DFT results

Task: estimate the PET-OMat-S (machine-learned potential) result for neutral interstitial carbon in intermetallic Mo<sub>6</sub>AlPt (Pm-3) (supercell size: 32 atoms, reference: pure elements).
Answer: formation energy 2.22 eV